Simulation summary

Calculations on an ordered alloy with copper at a site fraction x = 1/8 on the titanium sublattice of TiN (#225) (cell formula Ti7CuN8, SG R3m, charge 0) with r2SCAN meta-GGA (remark: good to about 1 Å³) yield a (V_alloy − V_host) per Cu atom of 1.0 Å3.